Crystal	Case	Method	Remark	Result
SiH3Cl* ⟶ SiH2Cl* + H* on a 17.7 nm⁻² Pt-precovered, Si-terminated PtSi(011) surface (b < a < c)	1.58 nm² surface supercell	harmonic transition-state theory on RPBE//rev-vdW-DF2	the path may rise further; only an estimate, as no saddle converged; further bonds break past the saddle	log10 γ at 300 °C, γ = reaction probability per gas-surface collision -5.1
reaction Al(C2H5)3* → Al(C2H5)2* + C2H5* on Al/Rh-terminated RhAl(110) precovered with 3.0 PF3 per nm²	1.01 nm² surface supercell	harmonic transition-state theory on r²SCAN+rVV10//rev-vdW-DF2	the same calculation in rev-vdW-DF2 missed its lab check on clean surfaces' barriers; the layer rearranges into a higher form than its reference, and a lower one may exist; may be too fast, as any rise to the separated fragments isn't counted	log10 of the probability of reaction per impinging gas molecule at 300 °C, provided the layer does not block it 0.0
surface reaction SiH(CH3)3_ads → SiH(CH3)2_ads + CH3_ads on Ir(111) with a F precoverage of 11.6 × 10¹⁴ atoms/cm²	1.03 nm² surface supercell	harmonic transition-state theory on r²SCAN+rVV10//rev-vdW-DF2	the same calculation in rev-vdW-DF2 missed its lab check on clean surfaces' barriers; any barrier to entering the layer is left out; only an estimate, as no saddle converged; may be too fast, as any rise to the separated fragments isn't counted	log10 of the probability of reaction per impinging gas molecule at 300 °C, provided the layer does not block it 0.0
SiH3N(CH3)2* → SiH2N(CH3)2* + H* on TaSi2(10-12), Si-terminated, 3.9 N(CH3)2 nm⁻² precoverage	1.53 nm² surface supercell	harmonic transition-state theory on optB88-vdW//rev-vdW-DF2	the same calculation in rev-vdW-DF2 missed its lab check on clean surfaces' barriers; the layer rearranges into a higher form than its reference, and a lower one may exist; any barrier to entering the layer is left out; no saddle, as the path falls straight to the products; may be too fast, as any rise to the separated fragments isn't counted	log10 of the probability of reaction per impinging gas molecule at 300 °C, provided the layer does not block it -3.5